First-principles data

With HSE06-D3(BJ)//r2SCAN+rVV10, we obtain for the etch step (*Si)2(*SiCl)Si• + NF3(g) → (*Si)2(*SiCl)SiF + NF2(g) (the dangling bond taking F from NF3) on (2×1) Si(100) with one chlorine atom chemisorbed on each atom of the surface dimers (lateral cell size: 1.18 nm²) (remark: this method missed its lab check on barriers; semilocal DFT tends to lower or remove radicals' barriers) an intrinsic activation barrier (referenced to the adsorbed reactants) of 0.26 eV, a ΔETS vs. isolated reactants of 0.13 eV, an Ea,rev (from adsorbed products) of 3.36 eV and an overall energy barrier (largest increase from any state to a subsequent one, including desorption) of 0.26 eV. Calculations on the Si–Si bond-breaking reaction of HF2⁻ with SiH3-SiH3, a cluster model for silicon, in water (3 additional explicit water molecules, 1 M etchant, associative pathway, not the lowest path found) with DLPNO-CCSD(T)/CBS//B3LYP-D4 plus ωB97M-V/SMD solvation (remark: this method missed its lab check) yield a Gibbs free energy of activation ΔG‡ at 25 °C for the greatest climb from the reactants or any previously reached minimum of 111.8 kJ/mol. With DFT-r2SCAN, we obtain for an In atom (bonded to 5 O and 1 H; to 6 O without the defect; 2.16 Å from the defect) at an O vacancy holding one H (charge -1; as H on metal; the missing O was bonded to 4 In; nearest metals In at 1.9 Å, In at 2.2 Å, In at 2.3 Å, In at 2.7 Å and Zn at 2.9 Å) in amorphous In-Zn-O with In:Zn = 1:2 (remark: not checked against measurements; a learned potential made the glass; it may ionize in a larger cell; metals trap two of the electrons, and in HSE06 such forms are almost never as stable as charge +1; without the cell's charged background, about 0.2 eV higher per unit of positive charge; with the core hole its sign may differ) an initial-state In 1s core-level binding energy shift relative to the In average in the defect-free film of -0.07 eV and a change in the atom's initial-state In 1s binding energy on introducing the defect of -0.22 eV. Calculations on BHOH* → BH* + OH* on Ru(0001) with harmonic transition-state theory on RPBE//rev-vdW-DF2 yield a log10 of the backward rate constant in site⁻¹ s⁻¹ at 300 °C and unit coverages of 6.3. With DD-r2SCAN, we obtain for substitutional aluminum on the zinc site next to substitutional nitrogen on the oxygen site (Al_Zn–N_O) in monoclinic InGaZnO4 [P2/m] (cation-ordered structure, lowest-energy configuration for each charge state) (remark: its two charges lie on unlike sites or axes; not checked against measurements) an ε(0/+1) − Ev of 2.03 eV, a pressure coefficient of ε(+1/0) − EV of -22 meV/GPa and a pressure coefficient of the (+1/0) transition level relative to the conduction band, as depth below the CBM of 45 meV/GPa. Calculations on anatase TiO2:Ba,F (1 Ba replacing Ti, 2 F replacing O, 8-formula-unit cell) (most stable of the configurations tested, unstressed) with HSE06 on r2SCAN+rVV10 geometries (remark: the same calculation in r2SCAN+rVV10 missed its lab check; the rutile cell is partly reconstructed; these methods wrongly put other TiO2 phases below rutile) yield an energy relative to rutile of -173.6 meV per formula unit. With PBE0-D3(BJ)/SMD//B3LYP-D4, we obtain for NH3 attack on an In(OH)2(H2O)-OIn(OH)2(H2O) cluster representing In2O3 with In–O bond rupture in aqueous medium (3 additional explicit H₂O, etchant at 1 mol L⁻¹, path starting with binding of the new group at the metal center) (remark: this method missed its lab check; the metal has fewer neighbors than in many solids, so may react far more easily than its film; the metal may hold too few waters; ωB97M-V's barriers on metals are below measured ones; forms with a further bridge, which can be much lower, were left out) a Gibbs free energy of activation ΔG‡ at 25 °C for the greatest climb from the reactants or any previously reached minimum of 36.6 kJ/mol and a base-10 logarithm of the per-bond Eyring rate in s⁻¹ at 25 °C and an etchant concentration of 1 mol L⁻¹ of 6.4. Calculations on the gas-phase dissociative ionization e⁻ + HfCl2(OiPr) → HfCl(OiPr) + Cl⁺ + 2 e⁻ with r2SCAN-D4//ωB97X-D3(BJ) (remark: not checked against measurements; the spin-orbit correction may lower a closed shell slightly too much) yield a thermodynamic energy threshold E_thr at 0 K of 18.47 eV. Calculations on one adsorbed Rh atom on an Ir(110) substrate with transition-state theory on r2SCAN+rVV10 with PBEsol's prefactor (remark: this method missed its lab check on barriers; the program warned about an electronic state; the slab's magnetism may be an artefact; the prefactor is assumed, and may be tenfold off) yield an exchange rate per path with a surface atom at 25 °C of 9.9e-10 s⁻¹, an exchange rate per path with a surface atom at 100 °C of 1.7e-05 s⁻¹, an exchange rate per path with a surface atom at 250 °C of 1.2 s⁻¹ and an exchange rate per path with a surface atom at 400 °C of 560 s⁻¹. Calculations on a two-atom system of uncharged Cr and Nb in free space (lowest-energy state found, classical scattering from the repulsive branch, as a function of c.m. collision energy) with scalar-relativistic MP2 (remark: not checked against measurements; less sure, as one determinant describes the pair poorly; far from CCSD(T), as second order isn't enough) yield a MTCS at 100 eV of 3.48 Å², a MTCS at 300 eV of 2.33 Å², a MTCS at 1000 eV of 1.34 Å² and a MTCS at 3000 eV of 0.684 Å². With RPBE//r2SCAN+rVV10, we obtain for the ligand transfer F* + HCl → Cl* + HF, which hands Cl to a top Hf atom (originally bonded to 5 F and 3 O) on F-terminated m-HfO2(-111) (18.3 F nm⁻²) (in-plane supercell area: 1.31 nm2) (remark: r2SCAN+rVV10 missed its lab check on barriers; no saddle was found; the ligand ends on another atom; the starting site has a lower form; the surface is metastable, as it has a lower form) a ΔE‡ relative to the adsorbed state of 0.39 eV. Calculations on gaseous Mg(OH)(OtBu) (name: (tert-butoxo)(hydroxo)magnesium) with binary-encounter-Bethe (BEB) theory on Hartree-Fock orbitals with an ωB97M-V threshold (remark: not checked against measurements) yield a total ionization cross section at an incident electron energy of 70 eV of 16.7 Å², a total ionization cross section at an incident electron energy of 100 eV of 16.5 Å², a total ionization cross section at an incident electron energy of 200 eV of 13.3 Å², a total ionization cross section at an incident electron energy of 500 eV of 7.87 Å² and a total ionization cross section at an incident electron energy of 1000 eV of 4.79 Å². Calculations on the aqueous oxidation of the Si-Si bond of Si(OH)-Si under the dimer of a nine-atom cage cut from Si(100) and capped with H (a cluster model of silicon) by peracetic acid (3 additional explicit water molecules, 1 M etchant, stepwise oxidation) with ωB97M-V/SMD//B3LYP-D4 (remark: this method missed its lab check) yield a gas-phase electronic contribution to ΔG‡ at 25 °C of 62.1 kJ/mol, a continuum solvation correction ΔΔG_solv to the free-energy barrier at 25 °C of -42.0 kJ/mol, a ΔZPE‡ at 25 °C of -2.4 kJ/mol, a thermal enthalpy term ΔH‡_therm of the Gibbs energy of activation at 25 °C of -2.5 kJ/mol and an entropic contribution (−TΔS‡) to the Gibbs free energy of activation at 25 °C of 63.2 kJ/mol. With LAK on r2SCAN geometries, we obtain for InGaZnO4 (R3m) with Sn on 25% of the In sites (3.1×10²¹ cm⁻³) (crystal with Ga and Zn in separate layers, periodic array of neutral dopants, at the undoped r2SCAN lattice, no spin-orbit coupling) (remark: not checked against measurements) a rigid-band Fermi level above the CBM of the pristine host at the same electron density of 1.952 eV and a DOS at the Fermi level in the rigid-band approximation (undoped host, same electron density) of 3.4e+21 per eV per cm³. Calculations on substitutional carbon on the phosphorus site next to the hydrogen interstitial (C_P–H_i) in ZB InP (charge 0, C3v symmetry, local vibrational mode: the 3rd highest of 4, 2-fold degenerate) with PBEsol at r2SCAN's lattice yield a harmonic frequency calculated in the 64-atom host supercell with one k-point of 507 cm⁻¹. Calculations on the mean spectrum of 8 random O atoms in amorphous In-Ga-Zn oxide (In:Ga:Zn = 2:1:2) (defect-free, quenched sample 1, 1 eV broadening, energy scale calibrated to ZnO's measured peak) with r2SCAN with half a core hole (remark: such values missed their lab check; a learned potential made the glass) yield an onset energy of the oxygen K-edge NEXAFS spectrum at the 0.25 Mb level of 531.74 eV, an O K-edge XAS centroid (528–548 eV) of 538.80 eV, an O K-edge XAS peak position (1st of 2 peaks) of 535.1 eV and an E_peak (O K-edge XAS, 2nd of 2 peaks) of 537.8 eV. Calculations on tricarbonyl(2,3-dimethylbutadiene)ruthenium adsorbed on bare Mo(110) (molecularly adsorbed at 0.89 per nm²) with r2SCAN+rVV10 (remark: at best metastable, as a reacted form is lower in r2SCAN+rVV10) yield a minimum Ru-Mo distance between adsorbate Ru and surface Mo of 2.74 angstrom, a minimum C-Mo distance between adsorbate C and surface Mo of 2.17 angstrom, a minimum O-Mo distance between adsorbate O and surface Mo of 2.15 angstrom, a largest adsorption-induced change in C-O bond length of 0.197 angstrom, a largest adsorption-induced change in Ru-C bond length of 0.126 angstrom and a largest change in C–C bond distance upon adsorption of -0.015 angstrom. With ωB97M-V/C-PCM//B3LYP-D4, we obtain for Ge–Si bond cleavage in Ge(GeH3)2(OH)-SiH3 (a cluster model of SiGe) by HF2⁻ in aqueous solution (microsolvated by 3 additional H2O, c(etchant) = 1 mol/L, direct path without an adduct) (remark: this method missed its lab check; the change with temperature is unreliable; ωB97M-V's barriers for Ge and SiGe are far above those from measured etch rates) a base-10 logarithm of the per-bond Eyring rate in s⁻¹ at 80 °C and an etchant concentration of 1 mol L⁻¹ of -10.4. With r2SCAN+rVV10, we obtain for the reaction [C5H7O2]* + WCl5 → Cl* + [C5H7O2]WCl4 at a full inhibitor layer of acetylacetone (enol) (bound by Hacac + OH* → C5H7O2* + H2O; 3.6 per nm²) on OH-terminated amorphous Al2O3 (7.2 OH nm⁻²) (1.11 nm² periodic slab model) (remark: not checked against measurements; one patch of a glass that a learned potential made; the slab has a lower form) a reaction energy from the separated reactants to the separated products of -0.31 eV. Calculations on Nd-doped, O-deficient tetragonal Hf0.5Zr0.5O2 (P42/nmc) with Nd on 12.5% of cation sites and compensating vacancies on 3.12% of O sites (0 GPa, Hf14Zr14Nd4O62 quasirandom supercell, single configuration) with r2SCAN+rVV10 (remark: the tetragonal cell is distorted, and is tetragonal only on average) yield a density ρ of 8.133 g/cm^3 and an effective polar phonon frequency ω_eff of 227 cm⁻¹. Calculations on tetragonal Hf0.5Zr0.5O2:Ge,Ti (P42/nmc, 6.25% Ge and 6.25% Ti relative to all cations) (0 GPa, Hf14Zr14Ge2Ti2O64 quasirandom supercell, single configuration) with r2SCAN+rVV10 (remark: not checked against measurements) yield a minimum pseudocubic lattice parameter of 5.033 angstrom, an intermediate pseudo-cubic cell parameter of 5.041 angstrom and a long-axis lattice parameter of the pseudocubic cell of 5.217 angstrom. Calculations on a two-atom system of uncharged Fe and I in free space (lowest of the calculated electronic states) with scalar-relativistic r2SCAN yield an energy gap between the two lowest electronic configurations found at 0.35 Å of 0.34 eV, an energy gap between the two lowest electronic configurations found at 0.5 Å of 0.15 eV, an energy gap between the two lowest electronic configurations found at 0.6 Å of 0.25 eV, an energy gap between the two lowest electronic configurations found at 1 Å of 0.28 eV, an energy gap between the two lowest electronic configurations found at 1.2 Å of 0.27 eV and an energy gap between the two lowest electronic configurations found at 1.3 Å of 0.62 eV. Calculations on (Gd, Ta) co-doped anatase TiO2 (1 Gd_Ti + 1 Ta_Ti in 8 f.u.) (most stable configuration found, fully relaxed cell, P1 symmetry, ideal anatase axes with a ≤ b) with r2SCAN+rVV10 (remark: not checked against measurements; includes local shifts around the defects) yield a site-averaged Ti polar displacement δa of 0.011 angstrom, an average b-axis polar displacement of titanium atoms of 0.018 angstrom and an average polar displacement of Ti along c of 0.065 angstrom. With r2SCAN ΔSCF on r2SCAN+rVV10 geometries, we obtain for a C atom (in a molecule with no bond to the surface; bonded to 3 H and Hf) of intact adsorbed Hf(MeCp)2Me(OMe) on SiO2(101) (α-cristobalite, single SiOH: 4.9 nm⁻²) (adsorbed at a surface density of 0.61 × 10¹⁴ per cm²) (remark: not checked against measurements) a core-level C 1s binding-energy shift (relative to C bonded to 3 H and Hf in gaseous Hf(MeCp)2Me(OMe)) of 0.31 eV, an initial-state part of the C 1s shift (relative to C bonded to 3 H and Hf in gaseous Hf(MeCp)2Me(OMe)) of 0.79 eV and a final-state (screening) part of the C 1s shift (relative to C bonded to 3 H and Hf in gaseous Hf(MeCp)2Me(OMe)) of -0.48 eV. Calculations on the reaction Ta((CH3)3CN)(N(CH3)2)3(NH)* + H* → Ta((CH3)3CN)(N(CH3)2)2(NH)* + HN(CH3)2* on N-terminated ε-TaN(10-11) with r2SCAN+rVV10//rev-vdW-DF2 (remark: this method puts whole depositions too far uphill) yield a reaction energy relative to isolated adsorbed species, without coadsorbate interactions of -0.52 eV. With HSE06-D3(BJ)//r2SCAN+rVV10, we obtain for the reaction Y* + Ga(CH3)3(g) → [1 Ga in Y's place]* + Y(CH3)3(g) at a top Y atom (originally bonded to 5 O) on bare bixbyite Y2O3(111) surface (in-plane supercell area: 1.94 nm2) (remark: not checked against measurements) a ΔE_rxn of the conversion of 5.83 eV. With harmonic transition-state theory on rev-vdW-DF2, we obtain for the reaction Ni(Me-amd)* → Ni(CH3NC(CH3)NCH2)* + H* on Al/Ni-terminated NiAl(110) (Me-amd: N,N'-dimethylacetamidinate) (remark: this method missed its lab check on barriers) a log10(kf/s⁻¹) at 200 °C of 2.3, a log10(kf/s⁻¹) at 300 °C of 4.2, a log10(kf/s⁻¹) at 400 °C of 5.4 and a log10 of the backward rate constant in site⁻¹ s⁻¹ at 300 °C and unit coverages of 6.6. Calculations on a free-standing [110] nanowire (d = 1.98 nm) of cubic Al [Fm-3m] (periodic cell containing 55 atoms) with DFT-r2SCAN yield an average bond length change upon relaxation from the ideal cut of -0.3 % and a maximum transverse internuclear separation d_max in the wire of 19.5 angstrom. With transition-state theory on ωB97M(2)//PBE0-D3(BJ), we obtain for the gas-phase reaction Zr(NiPr2)(OMe)3 → ZrH(OMe)3 + iPrN=CMe2 (remark: not checked against measurements; the saddle lies below the separated products) a log10 of the high-pressure-limit rate constant in s⁻¹ at 200 °C of -5.4, a log10 of the high-pressure-limit rate constant in s⁻¹ at 300 °C of -2.2 and a log10 of the high-pressure-limit rate constant in s⁻¹ at 400 °C of 0.0. Calculations on the oxidation of a model Si(100) site by H2O2 in water (Si-Si bond of SiH2-Si, edge of a Si10 cage with H caps) (3 additional explicit water molecules, 1 M etchant, stepwise oxidation) with ωB97M-V/SMD//B3LYP-D4 (remark: this method missed its lab check) yield a Gibbs free energy of the reactant complex relative to the separated reactants at 25 °C of 28.0 kJ/mol, a free energy of the intermediate before bond cleavage with respect to the isolated reactants at 25 °C of 106.9 kJ/mol, a relative Gibbs energy of TS2 at 25 °C (forming Si–O, breaking Si–Si and O–O, separated reactants = 0) of 129.2 kJ/mol and a ΔG(separated reactants → product complex) at 25 °C of -438.5 kJ/mol. Calculations on Cu adatom on free-standing O-doped 1H-WS2 monolayer (one upper-face S replaced by O) with HSE06+rVV10 on r2SCAN+rVV10 geometries (remark: the same calculation in r2SCAN+rVV10 missed its lab check) yield an Eb at the lowest-energy site, relative to the free atom (positive = bound) of 0.95 eV, a saddle-point energy for passing through, measured from the free-atom limit of 3.82 eV, an energy of the lowest-energy site referenced to the adatom on the pristine sheet of 0.01 eV and a saddle-point energy for permeation through the sheet, relative to an adatom on the pristine sheet of 4.78 eV. With r2SCAN+rVV10, we obtain for La-doped t-ZrO2 (P42/nmc) with 6.25% cation substitution, 1.56% charge-compensating and 1.56% uncompensated O vacancies per O site (0 GPa, Zr30La2O62 quasirandom supercell, single configuration) (remark: not checked against measurements) a minimum pseudocubic lattice parameter of 5.113 angstrom, an intermediate pseudo-cubic cell parameter of 5.121 angstrom and a long-axis lattice parameter of the pseudocubic cell of 5.225 angstrom.